Computed values

When V_O× in double perovskite WMgBa2O6 (Fm-3m) is calculated with r²SCAN, the change in net magnetic moment per vacancy is 0.00 μB.